First-principles data

Nb₂S₂SeTe in P3m1, neutral S-site vacancy (site 1 of 2), pure-element reservoirs, 24-atom supercell by MACE-MPA-0 (machine-learned potential) (remark: doubtful: it includes the strain energy of another functional's geometry) => energy of formation 2.61 eV